DFT results

Task: estimate the LDA result for Ta substituting for Al in rhombohedral BiAlO3 in R3c (1 in 8).
Answer: theoretical largest spacing between adjacent energy levels near the Fermi level 1.876 eV

Q: What does OFR2 give for Al substituting for Zn in Ca2ZnSi2O7 in P-421m (1 in 4)?
A: The theoretical largest spacing between adjacent energy levels near the Fermi level is 4.116 eV and the theoretical energy gap between occupied and unoccupied states is 0.000 eV.

Q: What does HSE give for a neutral manganese vacancy (site 1 of 2) in rubidium manganese sulfide Rb$_2$Mn$_3$S$_4$ in C2/m, #12 (36-atom host supercell) (remark: not the ground state)?
A: The theoretical largest spacing between adjacent energy levels near the Fermi level is 1.830 eV, the net spin magnetization integrated over the cell is 53 Bohr magnetons and the largest single-site spin moment (m$_{max}$) is 4.443 Bohr magnetons.

Task: estimate the evGW0@r2SCAN result for cobalt replacing gallium (4-fold site) in calcium gallium oxide Ca$_2$Ga$_2$O$_5$ in Ima2, #46 (25% Co-doped).
Answer: theoretical largest spacing between adjacent energy levels near the Fermi level 3.785 eV and theoretical energy gap between occupied and unoccupied states 3.785 eV

Q: What does HSE give for In$_8$PAs$_7$ in Cm, #8?
A: The theoretical largest spacing between adjacent energy levels near the Fermi level is 0.463 eV and the theoretical energy gap between occupied and unoccupied states is 0.463 eV.

Q: What does r²SCAN give for lead replacing aluminum in potassium aluminum oxide K$_3$AlO$_3$ in C2/m, #12 (1 in every 4 substituted)?
A: The theoretical largest spacing between adjacent energy levels near the Fermi level is 2.068 eV and the theoretical energy gap between occupied and unoccupied states is 0.758 eV.

Q: What does AM05 give for Li$_3$ClI$_2$ in Imm2, #44?
A: The theoretical largest spacing between adjacent energy levels near the Fermi level is 4.216 eV and the theoretical energy gap between occupied and unoccupied states is 4.216 eV.

Q: What does r²SCAN give for phosphorus replacing selenium (site 4 of 5) in Ge$_7$SSe$_5$Te in Cm, #8 (1 in every 15 substituted) (remark: doubtful: it relaxed to a cell whose proportions differ from the given one's by over 8%)?
A: The theoretical largest spacing between adjacent energy levels near the Fermi level is 0.479 eV and the theoretical energy gap between occupied and unoccupied states is 0.000 eV.

Q: What does HSE12 give for sulfur replacing oxygen in MgH$_4$O$_2$At$_2$ in C2/m, #12 (1 in every 8 substituted)?
A: The theoretical largest spacing between adjacent energy levels near the Fermi level is 3.830 eV and the theoretical energy gap between occupied and unoccupied states is 3.830 eV.

Q: What does GW (G₀W₀@PBE) give for neutral oxygen at an interstitial site in scandium indium gallium nitride Sc$_3$In$_2$GaN$_6$ in P$\bar{3}$m1, #164 (36-atom host supercell)?
A: The theoretical largest spacing between adjacent energy levels near the Fermi level is 1.350 eV and the theoretical energy gap between occupied and unoccupied states is 1.350 eV.

Q: What does r2SCAN+rVV10 give for Cd$_4$S$_3$Te in P$\bar{4}$m2, #115?
A: The theoretical largest spacing between adjacent energy levels near the Fermi level is 0.911 eV and the theoretical energy gap between occupied and unoccupied states is 0.911 eV.

Q: What does DSH give for cobalt replacing lithium in cesium lithium mercury selenide CsLiHgSe$_2$ in I$\bar{4}$m2, #119 (1 in every 5 substituted) (remark: doubtful: the moment doesn't fit the electron count, so bands are partly filled on this k-mesh)?
A: The theoretical largest spacing between adjacent energy levels near the Fermi level is 1.767 eV, the theoretical energy gap between occupied and unoccupied states is 0.000 eV, the net spin magnetization integrated over the cell is 2.5 Bohr magnetons and the largest single-site spin moment (m$_{max}$) is 2.804 Bohr magnetons.